Simulation summary

Within PET-OMAD-S+D3(BJ) (machine-learned potential), BeMg2Zn2Te5 in R3m (-2.4% uniaxial strain along [1-100]) is found to have a strain energy per atom of 2.504 meV/atom and an applied uniaxial stress (σ > 0 for tension) of -1.227 GPa.

tetragonal copper cadmium germanium selenide (-0.8% uniaxial strain along [100]) was studied in DFT (r2SCAN), where its strain energy per atom equals 0.198 meV/atom and its applied uniaxial stress (σ > 0 for tension) equals -0.341 GPa.

Within r2SCAN+D4, AlBiO3 in C2/m (-1% biaxial strain in the (001) plane) is found to have a strain energy per atom of 1.219 meV/atom and an avg. in-plane stress (+ = tension) of -1.601 GPa.

AgAuSn8 in C222 (-2% biaxial strain in the (100) plane) was studied in r2SCAN+SOC (remark: doubtful), where its strain energy per atom equals 4.864 meV/atom.

Within MACE-MPA-0 (machine-learned potential), TaPt5 in C2/m (+3% biaxial strain in the (001) plane) is found to have a strain energy per atom of 28.86 meV/atom and an avg. in-plane stress (+ = tension) of 9.305 GPa.

β-hafnium molybdate (-2% biaxial strain in the (001) plane) was studied in DFT (r2SCAN), where its strain energy per atom equals 7.155 meV/atom and its avg. in-plane stress (+ = tension) equals -4.604 GPa.

Within PET-MAD-S 1.6 (machine-learned potential), BeTe in F-43m (-1% uniaxial strain along [001]) is found to have a strain energy per atom of 0.266 meV/atom and an applied uniaxial stress (σ > 0 for tension) of -0.526 GPa.

Al3BP3As in Pmm2 (-1.5% biaxial strain in the (001) plane) was studied in mBEEF, where its strain energy per atom equals 4.606 meV/atom and its avg. in-plane stress (+ = tension) equals -2.657 GPa.

LiSr2AgO4 in P4/mmm (+3% uniaxial strain along [001], other dimensions held) was studied in MACE-MPA-0+D3(BJ) (machine-learned potential), where its strain energy per atom equals 6.170 meV/atom and its applied uniaxial stress (σ > 0 for tension) equals 4.652 GPa.

D03-ordered triiron aluminide (+1.2% biaxial strain in the (111) plane) was studied in MEAM (force field), where its strain energy per atom equals 3.423 meV/atom and its avg. in-plane stress (+ = tension) equals 3.753 GPa.

pyrite-type zinc peroxide (+1% biaxial strain in the (001) plane) was studied in PET-OMat-S (machine-learned potential), where its strain energy per atom equals 1.211 meV/atom and its avg. in-plane stress (+ = tension) equals 1.859 GPa.

sodium zinc arsenate in I-4 (+2% uniaxial strain along [100], other dimensions held) was studied in DFT (PBEsol), where its strain energy per atom equals 1.231 meV/atom and its applied uniaxial stress (σ > 0 for tension) equals 1.362 GPa.

Within SevenNet-l3i5 (machine-learned potential), ordered Cd0.25Zn0.75O in R3m (-2.4% biaxial strain in the (11-20) plane, other dimensions held) is found to have a strain energy per atom of 14.25 meV/atom and an avg. in-plane stress (+ = tension) of -7.364 GPa.

Within DFT (r2SCAN), ordered Sc0.5In0.5N in C2/m (+2.4% uniaxial strain along [001]) is found to have a strain energy per atom of 5.795 meV/atom and an applied uniaxial stress (σ > 0 for tension) of 6.522 GPa.

Within r2SCAN+rVV10, ThCdNAs in R-3m (-1.5% uniaxial strain along [11-20]) is found to have a strain energy per atom of 1.873 meV/atom and an applied uniaxial stress (σ > 0 for tension) of -1.939 GPa.

Sn3Si2Ge in Imm2 (-1% biaxial strain in the (001) plane) was studied in PET-OMat-S+D3(BJ) (machine-learned potential), where its strain energy per atom equals 1.495 meV/atom and its avg. in-plane stress (+ = tension) equals -0.903 GPa.